crystal, symmetry, system, functional, remark, result
Ga6P2AsSb3, #156, +3.6% [0001] uniaxial strain, DFT (r2SCAN), -, unit-cell edge length a 4.104 Å; length of lattice vector c 20.94 Å; D_calc 5.004 g/cm^3; mean nearest-neighbour distance 2.508 Å; shortest Ga nearest-neighbour distance 2.410 Å; longest center-to-vertex distance in the Ga coordination polyhedron 2.729 Å
LaLiNCl, #160, -, DFT-PBEsol, -, bulk modulus B 48 GPa
Sn3GeO8, P-4m2, +2% biaxial strain in the (110) plane, N12, -, "theoretical direct gap E_g,dir 1.400 eV"
ordered Zr0.5Ti0.5Te3, #6, -, r²SCAN+D3(BJ), -, V/N 28.3 Å³/atom
AgZr2Sc2, #139, -, DFT-PBEsol, -, min. optical phonon freq. at Γ (imag. as negative) 82.65 1/cm
Si2S3, #166, using the Ge2S3 cell parameters, DFT (LDA), -, theoretical band gap 0.00 eV
Ga2AsBi, #160, -, DFT-PBEsol, "doubtful; metallic, and in good metals electrons carry most of the heat; the lattice part leaves out scattering by electrons, so may be too high", mean phonon thermal conductivity κ_ph at a temperature of 300 K 8.394 W/mK; c-axis phonon thermal conductivity κ_ph at T = 300 K 6.901 W/mK; lattice thermal conductivity (κ_xx + κ_yy + κ_zz)/3 at 300 K with one isotope per element 8.446 W/mK
indium sulphide, #60, -, MACE-MPA-0 (machine-learned potential), -, min. optical phonon freq. at Γ (imag. as negative) 55.48 1/cm
ZrScPSe, #160, -, DFT (r2SCAN), doubtful, resistivity ρ at 300 K 48.7 μΩ·cm
GaRh2BaAs, #107, -1% (100) biaxial strain, hybrid DFT (HSE06), -, V/N 20.8 Å³/atom
Ca4P2ClBr, #10, -, PET-OMAD-S+D3(BJ) (machine-learned potential), without LO-TO splitting, highest Γ-point phonon frequency 309 1/cm
CuLaO2, #194, -, TM, doubtful, orientationally averaged effective hole mass (harmonic average) 2.045 m_e
CuRh2Mo, #139, -, MACE-MPA-0 (machine-learned potential), -, min. optical phonon freq. at Γ (imag. as negative) 140.7 1/cm
InVF3, #221, -1% (111) biaxial strain, hybrid DFT (HSE06), -, unit-cell edge length a 4.197 Å; D_calc 5.006 g/cm^3; mean nearest-neighbour distance 2.268 Å; shortest F nearest-neighbour distance 2.098 Å; longest center-to-vertex distance in the F coordination polyhedron 2.098 Å; ε_zz (z normal to the (111) plane) 1.215 %
Al2Ga4InSb7, #160, -, PBE0+SOC, -, "theoretical direct gap E_g,dir 1.100 eV"
In3Al2As3Bi2, R3m, -, hybrid DFT (HSE06), -, theoretical band gap 0.00 eV